Calculated properties

palladium silver phosphide (Pd₇AgP₂) (space group #139); r²SCAN; bare Drude plasma energy: 4.21 eV; lowest of the three principal unscreened plasma energies: 4.11 eV; −ε′/ε″ (633 nm): 0.23; fraction of incident sunlight absorbed by an opaque specimen: 39 %; visible light transmission (VLT) through a 10 nm film: 31 %; width of the energy range where the principal components of Re ε differ in sign: 0.00 eV
SrPd2SbAs (space group I4/mmm); r²SCAN; bare Drude plasma energy: 3.89 eV; lowest of the three principal unscreened plasma energies: 2.07 eV; position of the lowest plasmon resonance: 12.94 eV; −ε′/ε″ (633 nm): 0.25; fraction of incident sunlight absorbed by an opaque specimen: 44 %; visible light transmission (VLT) through a 10 nm film: 42 %
Y₄GeS₃ (space group #139); r²SCAN; bare Drude plasma energy: 4.64 eV; lowest of the three principal unscreened plasma energies: 4.41 eV; position of the lowest plasmon resonance: 17.22 eV; fraction of incident sunlight absorbed by an opaque specimen: 53 %; visible light transmission (VLT) through a 10 nm film: 54 %; width of the energy range where the principal components of Re ε differ in sign: 0.00 eV
lanthanum palladium aluminum silicide (La₂Pd₃Al₄Si) (space group #115); r²SCAN; bare Drude plasma energy: 3.96 eV; lowest of the three principal unscreened plasma energies: 2.17 eV; position of the lowest plasmon resonance: 13.32 eV; −ε′/ε″ (633 nm): 0.16; fraction of incident sunlight absorbed by an opaque specimen: 39 %; visible light transmission (VLT) through a 10 nm film: 26 %
Ru₂CrGa intermetallic (space group #225); r²SCAN; bare Drude plasma energy: 3.29 eV; position of the lowest plasmon resonance: 8.38 eV; fraction of incident sunlight absorbed by an opaque specimen: 41 %; visible light transmission (VLT) through a 10 nm film: 10 %; average interband dielectric loss factor ε″ over the 800–2500 nm band: 24
Mg₃Ir₂CuIn₃ intermetallic (space group #189); r²SCAN; bare Drude plasma energy: 4.90 eV; lowest of the three principal unscreened plasma energies: 4.44 eV; position of the lowest plasmon resonance: 13.85 eV; −ε′/ε″ (633 nm): 0.87; fraction of incident sunlight absorbed by an opaque specimen: 32 %; visible light transmission (VLT) through a 10 nm film: 31 %
barium ruthenium tin phosphide (BaRuSnP) (space group #129); r2SCAN+rVV10; bare Drude plasma energy: 5.08 eV; lowest of the three principal unscreened plasma energies: 1.37 eV; position of the lowest plasmon resonance: 11.12 eV; −ε′/ε″ (633 nm): 0.31; fraction of incident sunlight absorbed by an opaque specimen: 47 %; visible light transmission (VLT) through a 10 nm film: 39 %
Ti6Pt7Ga16 (space group Fm-3m); r²SCAN; bare Drude plasma energy: 2.10 eV; position of the lowest plasmon resonance: 17.11 eV; fraction of incident sunlight absorbed by an opaque specimen: 44 %; visible light transmission (VLT) through a 10 nm film: 18 %; average interband dielectric loss factor ε″ over the 800–2500 nm band: 36